Simulation summary

[r2SCAN] YbPdLi4 (F-43m, no. 216): volume per atom = 18.0 Å³ per atom